Simulation summary

Q: What does LAK give for Ta3Mo2WB6 (C2) (remark: doubtful: it includes the strain energy of another functional's geometry)?
A: The ΔEf is -0.6 eV atom⁻¹.

Q: What does rev-vdW-DF2 give for orthorhombic Mn5As (Cmmm, orthorhombic) (remark: doubtful: it includes the strain energy of another functional's geometry)?
A: The ΔEf is -0.1 eV atom⁻¹.

Task: estimate the PBEsol result for hexagonal NbB4 (P63/mmc, hexagonal).
Answer: wavenumber of the lowest-lying optical phonon at the Brillouin zone centre (negative if imaginary) 128.3 cm-1, phonon-induced electrical resistivity parallel to the basal plane at room temperature 31.04 uOhm cm, phonon contribution to the c-axis resistivity at room temperature 7.860 uOhm cm, λ 0.437 and electronic MFP λe (T = 300 K) 7.514 nm

Task: estimate the HSE06 result for Cu2HgSiS4 (I-42m).
Answer: calculated E_gap 1.6 eV

Task: estimate the HSE06 result for orthorhombic CrFePd8Au2 (Fmmm, orthorhombic) (remark: not the ground state).
Answer: ΔEf -0.2 eV atom⁻¹

Q: What does r2SCAN give for orthorhombic GaAlNAs (P2221, orthorhombic) (biaxial ε∥ = -2%, (010) plane) (remark: doubtful)?
A: The λ is 0.288 and the electronic MFP λe (T = 300 K) is 10.63 nm.

Q: What does r2SCAN give for orthorhombic HfZrIr4Ga2 (Cmmm, orthorhombic)?
A: The atomic volume is 16 A^3/atom.

Task: estimate the SevenNet-0+D3(BJ) (machine-learned potential) result for monoclinic BiSbSTeSe (Cm, monoclinic).
Answer: Hill-averaged shear modulus GH 13.16 GPa, E_Hill 35.74 GPa, highest Γ-point phonon frequency of the simulation cell 239.4 cm-1, ΔH_mix relative to BiSbSTe2 (C2/m) and BiSbSSe2 (C2/m) -4.909 meV atom⁻¹ and ν (Hill average) 0.358

Q: What does PBEsol give for monoclinic NaS2F2 (C2/m, monoclinic)?
A: The atomic volume is 16 A^3/atom.

Q: What does PBEsol give for cubic TaMoCo4 (F-43m, cubic)?
A: The isotropically averaged Drude plasma energy is 3.232 eV, the (ρλ)_avg over directions is 9.134 10⁻¹⁶ Ω m², the ν (Hill average) is 0.308, the longitudinal wave speed cL in a polycrystal is 6.182 km/s, the polycrystalline shear wave velocity is 3.258 km/s and the Debye temperature from elastic wave velocities is 475.0 K.

Task: estimate the PBEsol+DMFT result for InCrO2 (R-3m) (+1.5% biaxial strain in the (11-20) plane).
Answer: largest paramagnetic-state d-shell local moment at long times 2.930 μB and maximum instantaneous local moment of a d shell 3.073 μB

Q: What does HSE06 give for monoclinic RbAsS2 (Cc, monoclinic)?
A: The calculated Eg (direct) is 2.853 eV.

Task: estimate the PET-OMat-S (machine-learned potential) result for tetragonal Ni4PdPt3 (I4/mmm, tetragonal).
Answer: ΔEf -0.1 eV atom⁻¹

Task: estimate the PBEsol result for HfAg2Au (I4/mmm).
Answer: theoretical density 14.03 g/cc, mean nearest-neighbour (NN) spacing 2.903 Å, cell length a 4.154 Å, unit cell dimension c 8.112 Å and avg. NN distance at the Hf site (12 neighbors) 2.914 Å

Q: What does PBEsol give for orthorhombic MnAs2 (Pnnm, orthorhombic)?
A: The density of states N(E) averaged over approximately EF ± 0.2 eV is 0.379 states/eV per atom, the spin polarisation of the electronic states near the Fermi level is -96.53 % and the largest single-site spin moment (m_max) is 1.048 μB.

Q: What does PBEsol give for tetragonal Pd4PtAg4 (I4/mmm, tetragonal) (uniaxially strained by +1% along [001])?
A: The atomic volume is 15 A^3/atom.

Task: estimate the PBEsol result for tetragonal Ba2Sr7CaMg2 (I4mm, tetragonal).
Answer: longitudinal wave speed cL in a polycrystal 2.894 km/s, polycrystalline shear wave velocity 1.658 km/s and Debye temperature from elastic wave velocities 152.2 K

Task: estimate the HSE12s result for Ca2AgSn (Fm-3m).
Answer: atomic volume 27 A^3/atom

Q: What does BLYP give for tetragonal YCu4Zn2 (I4/mmm, tetragonal) (biaxial ε∥ = +0.75%, (001) plane)?
A: The density of states N(E) averaged over approximately EF ± 0.2 eV is 0.460 states/eV per atom.

Q: What does PET-MAD-S 1.6 (machine-learned potential) give for rhombohedral CdGaSbS (R3m, rhombohedral) (biaxial ε∥ = -1.6%, (11-20) plane)?
A: The energy relative to the unstrained structure is 4.317 meV atom⁻¹ and the average in-plane stress (σxx + σyy)/2 (tensile > 0) is -1.639 GPa.

Task: estimate the MACE-MPA-0 (machine-learned potential) result for trigonal RbPtO6I (P312, trigonal) (remark: without LO-TO splitting).
Answer: ω_max(Γ) 589 cm-1

Q: What does PBEsol give for ScPt2Zn (I4/mmm)?
A: The ΔEf is -1.0 eV atom⁻¹.

Task: estimate the HSE06 result for orthorhombic In3Ga2P4As (Imm2, orthorhombic) (biaxial ε∥ = -1.5%, (001) plane).
Answer: cell length a 4.003 Å, cell parameter along the b axis 4.012 Å, unit cell dimension c 29.42 Å, theoretical density 4.799 g/cc, mean nearest-neighbour (NN) spacing 2.453 Å and minimum distance from In to its nearest neighbors 2.525 Å

Task: estimate the HSE06 result for tetragonal Mo2Co2PtNi (P4/mmm, tetragonal) (cell parameters taken from Fe2Co2PtNi).
Answer: density of states N(E) averaged over approximately EF ± 0.2 eV 0.641 states/eV per atom

Q: What does DSH give for Ba2AlNbO6 (Fm-3m) (+2.4% uniaxial strain along [111], other dimensions held)?
A: The calculated E_gap is 5.5 eV.

Task: estimate the HSE06+D3 result for monoclinic BiSeBr (P21/m, monoclinic).
Answer: wavenumber of the lowest-lying optical phonon at the Brillouin zone centre (negative if imaginary) 37.57 cm-1

Task: estimate the HSE12 result for orthorhombic V5Ru3 (Cmmm, orthorhombic).
Answer: density of states N(E) averaged over approximately EF ± 0.4 eV 0.500 states/eV per atom

Q: What does HSE06 give for CaNiCuSi (P-6m2)?
A: The density of states N(E) averaged over approximately EF ± 0.2 eV is 0.361 states/eV per atom.

Task: estimate the r2SCAN result for tetragonal BeZn3Te4 (P-4m2, tetragonal).
Answer: atomic volume 27 A^3/atom

Task: estimate the mBEEF result for tetragonal RuPt3 (P4/mmm, tetragonal).
Answer: atomic volume 14 A^3/atom

Task: estimate the r2SCAN result for Mn2Ge (P63/mmc) (+1.5% shear strain between [0001] and [11-20]).
Answer: total magnetic moment per atom 2.1 μ_B/atom

Q: What does r2SCAN give for orthorhombic Ti6HfNb2In3 (Cmmm, orthorhombic) (biaxial ε∥ = +2.4%, (001) plane)?
A: The distance from titanium to the furthest atom in its first coordination sphere is 3.518 Å and the strain perpendicular to the (001) plane is -2.669 %.